DFT results

Crystal  Symmetry  Case  Functional  Remark  Result
hexagonal Mg3CuAl3Ge2(10-10) surface  P-62m, no. 189  11.6 Å thick layer  hybrid DFT (HSE06)  -  near-Fermi-level density of states (DOS, window half-width ≈ 0.2 eV) 0.216 states/eV per atom
cubic Ti3Ir  Fm-3m, no. 225  -  r²SCAN+SOC  -  near-Fermi-level density of states (DOS, window half-width ≈ 0.2 eV) 1.482 states/eV per atom; mean carrier speed at the Fermi energy 3.011 10⁵ m/s
SrMgAg5  -  (100) slab, with a thickness of about 7 Å  DFT (r2SCAN)  doubtful  near-Fermi-level density of states (DOS, window half-width ≈ 0.2 eV) 0.340 states/eV per atom
tetragonal FeIr5In4  P4/mmm, no. 123  -  hybrid DFT (HSE06)  -  near-Fermi-level density of states (DOS, window half-width ≈ 0.2 eV) 0.279 states/eV per atom; spin polarization near the Fermi level -15.38 %; maximum site-projected spin moment 3.671 μB
monoclinic LaZrTe3  C2/m, no. 12  -  DFT (r2SCAN)  -  near-Fermi-level density of states (DOS, window half-width ≈ 0.2 eV) 0.632 states/eV per atom
Ta2Ru3IrAl2  P4mm  (110) surface, 4.3 Å film  HISS  -  near-Fermi-level density of states (DOS, window half-width ≈ 0.2 eV) 0.467 states/eV per atom
tetragonal TaNb2Al(110) surface  P4/mmm, no. 123  9.5 Å thick layer  DFT (PBEsol)  -  near-Fermi-level density of states (DOS, window half-width ≈ 0.2 eV) 0.963 states/eV per atom
tetragonal Fe3Co2Pd(110) surface  P4/mmm, no. 123  5.8 Å thick layer  DFT (r2SCAN)  -  near-Fermi-level density of states (DOS, window half-width ≈ 0.2 eV) 0.490 states/eV per atom; maximum site-projected spin moment 3.269 μB
ZnSnSbBi  -  (11-20) slab, film thickness ~9 Å, plane indexed on the ordered lattice  DFT (LDA)  -  near-Fermi-level density of states (DOS, window half-width ≈ 0.2 eV) 0.149 states/eV per atom
orthorhombic SnGe2(001) surface  Cmcm, no. 63  H-terminated 6.9 Å slab  DFT (r2SCAN)  -  near-Fermi-level density of states (DOS, window half-width ≈ 0.2 eV) 0.034 states/eV per atom
monoclinic Au2Pd3Sn2(001) surface  C2/m, no. 12  19.6 Å thick layer  hybrid DFT (HSE06)  -  near-Fermi-level density of states (DOS, window half-width ≈ 0.2 eV) 0.308 states/eV per atom
tetragonal NbW(001) surface  P4/nmm, no. 129  6.5 Å thick layer  DFT (LDA)  -  near-Fermi-level density of states (DOS, window half-width ≈ 0.2 eV) 1.773 states/eV per atom